DFT (r2SCAN) predicts that the (201) surface of MnFe3 (P4/mmm) has a surface energy of 2.23 J/m².
DFT (LDA) gives the (111) surface of CaB4 (P4/mbm) a surface energy of 2.16 J/m².
r²SCAN+rVV10 gives As1 S1 Zr1(111) (P4/nmm) a surface energy of 0.68 J/m².
DFT (r2SCAN) predicts that B2 Bi1 Ga1 O6(001) (C2) (remark: perhaps lowered by a distortion) has a surface energy of 0.83 J/m².